DFT results

Compound & Space group & Case & Method & Remark & Result \\
\hline
a-InGaZnO$_{4}$ cooled at a rate of 3 × 10¹² K/s & - & In atom (bonded to 6 O; 2.96 Å from the defect) at interstitial H (charge -1; as a hydroxyl; nearest metals Ga at 2.3 Å, Zn at 2.5 Å, Zn at 2.6 Å, In at 3.0 Å and Zn at 3.1 Å) & r2SCAN & not checked against measurements; a learned potential made the glass; it may ionize in a larger cell; metals trap two of the electrons, and in HSE06 such forms are almost never as stable as charge +1; without the cell's charged background, about 0.2 eV higher per unit of positive charge; with the core hole its sign may differ & initial-state chemical shift of the In 1s binding energy from its mean in the defect-free film 0.08 eV; initial-state In 1s core-level binding energy shift relative to the same atom in the defect-free structure 0.47 eV \\
P42/nmc tetragonal ZrO$_{2}$, Ga on 6.25% of cation sites, compensating O vacancies on 1.56% of O sites & - & -2% biaxial strain relative to the polar phase's (001) plane, lowest-energy orientation for this phase, one Zr$_{30}$Ga$_{2}$O$_{63}$ SQS cell & r2SCAN+rVV10 & - & average Bader charge per Ga atom 2.00 e; average Bader charge per Zr atom 2.69 e; average Bader charge per O atom -1.35 e \\
GaN (P63mc) with Zn on 2.08% of the Ga sites (9.2×10²⁰ cm⁻³) & - & periodic array of neutral dopants, at the undoped r2SCAN lattice, no spin-orbit coupling & LAK on r2SCAN geometries & not checked against measurements & band velocity at E$_{F}$ normalised to the undoped value after correction for band folding by the dopant array 0.88; Bloch spectral weight of the unfolded band at the Fermi level E$_{F}$ 73 %; relative Zn weight in the band's Fermi-surface states 6.5 %; wavefunction weight of the undoped band on the replaced atom at k$_{F}$ 0.5 % \\
Si(110), with one H on each top Si atom & - & etch step (*Si)(*SiH)2SiH + H2(g) → (*SiH)2SiH2 + *SiH (H2 breaking the Si-Si back bond), 1.25 nm² cell & RPBE//r2SCAN+rVV10 & r2SCAN+rVV10 missed its lab check on barriers & E$_{act}$ (adsorbed reactants → TS) 2.75 eV; saddle-point energy relative to the separated-reactant asymptote 2.76 eV; ΔE‡_rev 2.23 eV \\
a shorted capacitor of tetragonal (P4mm) PbTiO3 (001) between SrO-ended SrRuO3(001) electrodes & - & 17 cation planes thick, ending in TiO2, at -2% biaxial strain, cubic perovskite SrRuO3 strained to fit the film, abrupt single-domain model & PBEsol on r2SCAN+rVV10 geometries & the same calculation in HSE06 missed its lab check; sensitive to spin; carriers spilled into the film in r2SCAN+rVV10, so barriers and fields reflect a pinned band edge, not the interface & n-type SBH (polarization away from the interface) 1.45 eV; electron SBH at the interface on the head side of the polarization vector -0.47 eV; φ$_{Bp}$ at the interface where P points from the electrode into the film 0.17 eV; hole Schottky barrier height with polarization pointing toward the interface 2.08 eV \\
Ru & P6$_{3}$/mmc & [0001]-oriented step edge on the (10$\bar{1}$0) face, (2$\bar{1}$$\bar{1}$0) vicinal slab, no reconstruction, step height 1 layer, terrace width 4.0 Å, short first interlayer spacing on the terrace, lowest-energy step-edge termination (PBEsol), minimum coordination number 7 at Ru, mean for Ru sites of coordination number 7 within 3.15 Å & PBEsol & - & outward displacement from the bulk position normal to the vicinal surface -0.10 Å; mean bond-length relaxation (d − d$_{bulk}$)/d$_{bulk}$ -1.4 %; centre of gravity of the occupied d states referenced to the Fermi energy -2.48 eV \\
clean Mo(110) & - & reaction MoOF4 → MoOF3* + F* at a full inhibitor layer of acetylacetone (enol) (bound by Hacac → C5H7O2* + ½ H2; 3.3 per nm²), lateral cell area 1.54 nm², under 10 Pa of gas & transition-state theory on r2SCAN+rVV10 & not checked against measurements; each molecule is taken to wait as the bound ion; from a constrained structure, not a true saddle; other bonds change too; the adsorbed precursor is ionized, so this holds only at about one per cell; the top may be a constrained point on the way into the layer; with estimated vibrations & Arrhenius activation energy of the reaction from the adsorbed state at 400 °C 1.44 eV; log10 A (s⁻¹), reaction from the adsorbed state, 400 °C 12.3; base-10 logarithm of the unimolecular rate constant from the adsorbed state in s⁻¹ at 400 °C 1.5; log10(forward TOF / s⁻¹) at 400 °C, without the back reaction -1.1 \\
gas-phase dissociative ionization e⁻ + tmeda → CH2NMe2⁺ + CH2NMe2 + 2 e⁻ & - & parent molecule: tetramethylethylenediamine & CCSD(T)//ωB97X-D3(BJ) & - & E$_{th}$ (thermochemical, 0 K) 8.53 eV \\
hydroxylated (101) face of α-cristobalite SiO$_{2}$ with 4.9 OH nm⁻² present as single silanols & - & band of the skeletal bend at C bonded to two C and Si (mixed with the C-C stretch of CH bonded to two C; antisymmetric Si-O stretch of O bonded to two Si; one mode per cell) at the reacting site after the step O-H* + SiPh(OMe)3 → O-SiPh(OMe)2* + MeOH, cell area 1.6 nm² & PBEsol & not checked against measurements; the product may have lower forms & IR intensity per cell with the field normal to the surface 8.5 km/mol \\
Ge(111), with one Cl on each top Ge atom & - & etch step (*Ge)3GeCl + MeOH(g) → (*Ge)3Ge(OCH3) + HCl(g) (MeOH replacing Cl), 1.25 nm² cell & r2SCAN+rVV10 & not checked against measurements & ΔE$_{ads}$ prior to reaction (< 0 when bound) -0.22 eV; reaction energy from separated reactants to separated products 0.43 eV; reaction energy ΔE$_{r}$ (free reactants to adsorbed products, desorption excluded) 0.23 eV; desorption energy E$_{des}$ of the volatile product 0.20 eV \\
RuSi & Pm$\bar{3}$m & freestanding 0.44 nm thick membrane with (100) surface orientation, made, 3 atomic planes thick, silicon outermost on each side & PBEsol on rescaled r2SCAN geometries & not checked against measurements & excess energy with respect to bulk at 0 K with diamond-cubic silicon as the reference for surplus atoms 0.686 eV/atom; excess energy per unit nominal surface area at 0 K with diamond-structure silicon as the reference for surplus atoms 1.95 J/m2 \\
gaseous WHCl5 & - & name: pentachlorohydridotungsten & ωB97M-V//ωB97X-D3(BJ) & - & energy change of the cation on relaxation from the neutral geometry (with rearrangement) -3.21 eV; energy change of the anion on relaxation from the neutral geometry -0.34 eV \\